| compound | symmetry | case | functional | remark | result |
|---|---|---|---|---|---|
| H-covered InN(0001)-2×2 with N adatoms | - | reaction NH2(g) + H* → NH3(g) (abstraction by a radical) at a surface N adatom, 1.30 nm² cell | r2SCAN+rVV10 | - | d(N–H) at the TS (bond formed) 1.20 Å; TS bond length of the N–H bond that is cleaved 1.40 Å; lower limit of the transition-state imaginary frequency 756 cm-1 |
| HfCp(NMe2)3 adsorbed on α-cristobalite SiO2(101) with 4.9 F per nm² | - | associative (non-dissociative) adsorption at 0.61 nm⁻² | r2SCAN+rVV10 | not checked against measurements | adsorption energy (negative if bound) -0.65 eV |
| MoOBr(ads) on Mo3Si(110) with Si termination and a precoverage of 17.7 Si/nm² | - | simulation cell of 1.35 nm² in the surface plane | rev-vdW-DF2 | this method missed its lab check on clean surfaces; the surface itself rearranges; the search may have missed a lower arrangement of the layer | adsorption energy E_ads (negative = bound) -5.27 eV; adsorption energy relative to that on the clean surface (positive = destabilized) 0.00 eV |
| adsorbed HBr on Mo(321) with preadsorbed Br at 6.3 atoms/nm² | - | simulation cell of 1.11 nm² in the surface plane | rev-vdW-DF2 | this method missed its lab check on clean surfaces; it binds differently on the clean surface | adsorption energy relative to that on the clean surface (positive = destabilized) 0.39 eV |
| gaseous Si(OSiH3)3(cyclo[C(CH3)CHCHCHCH]) | - | - | ωB97X-D3(BJ) | - | total dipole moment 0.56 D |
| Zn on an Al site at the Σ5 (310)[001] symmetric tilt grain boundary of θ-phase CuAl2 | - | substitutional at the most compressed Al site, one solute per 0.91 nm² | DFT (r2SCAN) | not checked against measurements | solute binding energy relative to a substitutional site in bulk CuAl2, negative if bound -0.23 eV |
| clean monoclinic HfO2(001) surface | - | surface Hf atom (bonded to 6 O and H; 1.2 Å below the adsorbate-free surface's top heavy atom) beside intact adsorbed trisilylamine, adsorbate coverage of 0.95 per nm² | r2SCAN ΔSCF on r2SCAN+rVV10 geometries | its lab check passed, but had no case like this; the surface is metastable, as it has a lower form; at best metastable, as a reacted form is lower; a bond of the surface opens; less sure for a transition metal in a compound | Hf 4f7/2 binding energy shift relative to the substrate peak 0.07 eV; initial-state term of ΔE_B(Hf 4f7/2) relative to the substrate line -0.01 eV; Hf 4f7/2 XPS shift due to final-state effects, measured from the substrate's own peak 0.08 eV |
| amorphous In-Ga-Zn oxide (In:Ga:Zn = 3:2:1) | - | In atom (bonded to 6 O; 2.68 Å from the defect) at interstitial H (charge -1; as a hydroxyl; nearest metals Ga at 2.3 Å, Zn at 2.6 Å, In at 2.7 Å, Ga at 2.7 Å and Ga at 3.0 Å) | HSE06 on r2SCAN geometries | such values missed their lab check, which had only other elements; a learned potential made the glass; it may ionize in a larger cell; metals trap two of the electrons, and in HSE06 such forms are almost never as stable as charge +1 | indium-115 quadrupolar coupling C_Q 167 MHz |
| bcc W | - | gold–vacancy pair moving on the tungsten sublattice, path: the lowest for long-range travel | DFT (PBEsol) | this method missed its lab check | migration volume (positive if pressure raises the barrier) 1.0 Å^3; biaxial strain sensitivity of the activation energy for migration, (110) plane, tension positive, signed minimum over orientations -80 meV/%; maximum ∂E_m/∂ε_biax over orientations, (110) plane, tensile strain positive 59 meV/%; minimum strain derivative of the migration barrier over orientations, uniaxial stress along [100] (tensile strain positive) -17 meV/%; maximum strain derivative of the migration barrier over orientations, uniaxial stress along [100] (tensile strain positive) 8 meV/% |
| H-covered Si(111) | - | reaction SnH4(g) + H* → SnH3* + H2(g) (exchange with a surface group; the molecule's Sn atom gives one of its own H atoms to the leaving group, and takes the surface's) at a surface Si atom, 1.15 nm² cell | rev-vdW-DF2//r2SCAN+rVV10 | not checked against measurements | energy change on reactant adsorption (adsorbed minus separated) -0.17 eV; energy of the separated products relative to the separated reactants -0.55 eV; ΔE (separated reactants → adsorbed products, before desorption) -0.55 eV; energy required to desorb the gaseous product 0.00 eV |
| amorphous GeO2 network | - | one NH3 molecule, at one cell's bottleneck, in a ring of 9 Ge and 9 O atoms, centred 2.01 Å from the nearest atom of the undisturbed glass, closest contact H to O 2.07 Å | r2SCAN on r2SCAN+rVV10 geometries | not checked against measurements; a learned potential made the glass; a lower path may be missing | bottleneck energy of the easiest permeation path through the glass, relative to the permeant in vacuum 0.34 eV; E_a for diffusion (highest transition state on the easiest route through the glass vs. the most stable site) 1.99 eV |
| interstitial Ag in amorphous Ni50Ta50 | - | optimized from starting points in the largest free-volume pockets, avg. over sites | DFT (r2SCAN) | a learned potential made the glass | Q_B(Ag), relaxed site -0.69 e; Bader volume of Ag at its equilibrium site 17.4 Å^3; local magnetic moment of Ag in the relaxed position 0 Bohr magnetons; d_min(Ag–X) at rest, X = any neighbouring atom 2.52 Å |
| transfer of one oxygen atom from N2O* to the surface, leaving N2*, on Ru(0001) initially covered with 1.9 Cp rings/nm² | - | simulation cell of 1.59 nm² in the surface plane | RPBE//rev-vdW-DF2 | the clean surface's value is doubtful; the clean surface's cell may differ in width | difference in gas-referenced transition-state energy between the covered and clean surfaces (covered − clean) -0.06 eV |
| unsupported (-111) nanosheet comprising 6 cationic layers of m-Hf0.5Zr0.5O2 (P21/c) | - | Hf and Zr in alternate planes, with 2 H2O taken up on each face, doped with 1 La for Hf and 1 interstitial H per 44 Å² cell, dopants in the second cation layer at the face with the higher vacuum level before doping | r2SCAN+rVV10 | not checked against measurements; sensitive to the arrangement of H | doping-induced change in the work function difference between faces (initially higher vacuum-level face minus initially lower) 0.23 eV |
| Si3N4/Si(001) | - | Si atom (bonded to 3 N at 1.71 to 1.80 Å and 1 Si at 2.26 Å; 2.3 Å from the defect's centre; 3.6 Å into the amorphous Si3N4 from the interface) at an N vacancy (charge -1; 3.2 Å into the amorphous Si3N4 from the interface) in a stack | PBEsol ΔSCF on HSE06 geometries | atoms' shifts narrowly missed their lab check; one small model of the interface; the frozen core made Si's shifts 12% too large in test molecules | Si 2p core-level shift (CLS) referenced to the same atom in the defect-free cell -1.44 eV; initial-state part of the defect-induced Si 2p BE shift (same atom, with vs. without the defect) -1.19 eV; Si 2p chemical shift due to final-state effects, relative to the same atom in the defect-free system -0.25 eV |
| 3C-SiC | F-43m | vanadium (V, which isn't a vacancy) on Si's site, 3C polytype, charge -1, spin 1, about Td symmetry, nucleus: Si with 4 C at 1.88 to 1.89 Å, 4.35 Å from the atom with the most spin, mean of 6 alike | r2SCAN on HSE06 geometries | the isotropic part lacks core polarization | A_iso(²⁹Si) -0.88 MHz; anisotropic part b of the silicon-29 hyperfine interaction (where A∥ = a + 2b) -0.19 MHz |
| amorphous In-Ga oxide (In:Ga = 1:1) | - | In atom (bonded to 5 O; 3.73 Å from the defect) at an O vacancy holding two H (charge 0; as two H on metals; the missing O was bonded to 2 In and 1 Ga; nearest metals Ga at 1.7 Å, In at 2.2 Å, In at 2.2 Å, In at 3.6 Å and Ga at 3.7 Å) | DFT (r2SCAN) | such values missed their lab check, which had only other elements; a learned potential made the glass; the sign means little, as η is near 1 | indium-115 quadrupolar coupling C_Q 227 MHz; quadrupolar asymmetry 0.92 |
| Si-O acid hydrolysis step in wet etching of Sn silicate with aqueous H3O⁺ (cluster model Si(OH)3-OSn(OH)3) | - | 3 added explicit waters, c(etchant) = 1 mol/L, associative path instead of the lowest path located | PBE0-D3(BJ)/SMD//B3LYP-D4 | this method missed its lab check; the metal has fewer neighbors than in many solids, so may react far more easily than its film; the metal may hold too few waters; forms with a further bridge, which can be much lower, were left out | activation free energy at 25 °C (largest rise from the reactants or any earlier minimum) 65.1 kJ/mol |
| β-Si3N4(0001) with 6.0 NH2/nm² and 6.0 NH/nm² | - | band of the C-H stretch of CH3 bonded to N (one mode per cell) at the reacting site after the step N-Hf(NH2)(NEtMe)2* + NH3 → N-Hf(NH2)2(NEtMe)* + HNEtMe (earlier: Hf(NEtMe)4 binds at N-H and loses NEtMe as HNEtMe, then NH3 replaces the grafted group's NEtMe with NH2, releasing HNEtMe), lateral cell size 1.5 nm² | r2SCAN+rVV10 | the product may have lower forms | average length of the stretching bonds 1.102 Å; longitudinal interatomic force constant (Cartesian IFC) of the bond 27.1 eV/Å² |
| m-O2Zr | - | gallium substituting for zirconium next to fluorine substituting for oxygen (Ga_Zr–F_O), charge -1, spin 1/2, on the O site with 3 Zr at a mean 2.09 Å, about C1 symmetry, nucleus: Ga with 3 O at 1.92 to 2.07 Å, part of the defect and with the most spin | DD-PBE0 on HSE06 geometries | this charge is never the stable one; the isotropic part lacks core polarization | A_iso(⁶⁹Ga) 7520 MHz; ⁶⁹Ga anisotropic hyperfine parameter b (A∥ = a + 2b) 40.5 MHz |
| rutile TiO2 with 1 Mg for Ti and 1 O vacancy in 8 formula units | - | lowest arrangement found, (110) film clamped to the lattice of MoO2, space group P1 | r2SCAN+rVV10 | not checked against measurements; for one orientation of the dopants; the film keeps a shear from its dopants' order | strain applied to the film plane via the basal-plane lattice parameter (tension positive) 5.43 %; in-plane lattice-mismatch strain via c (negative if compressive) -6.75 % |
| N_O near the a-Al2O3/a-InGa3Zn2O8 interface | - | layer: amorphous Al2O3, distance from interface 1: 1.2 Å, bonded atoms: 2 Al + 1 Ga | HISS | one site in one model; the same calculation in HSE06 missed its lab check | (0/-1) charge transition level above the VBM of amorphous InGa3Zn2O8 2.71 eV |
| In-Ga-Zn oxide (amorphous, 3:1:1 metal atomic ratio) | - | O atom (bonded to 2 In and 1 Zn; 2.70 Å from the defect) at an O vacancy holding two H (charge 0; as two H on metals; the missing O was bonded to 3 In and 1 Zn; nearest metals In at 2.1 Å, In at 2.1 Å, Zn at 2.3 Å, In at 2.5 Å and Zn at 2.9 Å) | DFT (r2SCAN) | not checked against measurements; a learned potential made the glass; with the core hole its sign may differ | initial-state O 1s core-level shift (CLS) from the mean O binding energy in the defect-free film 0.23 eV; initial-state O 1s core-level binding energy shift relative to the same atom in the defect-free structure -0.10 eV |
| bare Ge(100), with buckled dimers (p(2×2)) | - | band of the Mo-Ge stretch of Ge bonded to three Ge and Mo (mixed with the motion of the slab's own bonds; one mode per cell) at the reacting site after the step MoO2Cl* → MoO2* + Cl* (earlier: MoO2Cl2 dissociates at its bond to Cl), 1.3 nm² cell | rev-vdW-DF2 | the product may have lower forms | harmonic frequency 306 cm-1 |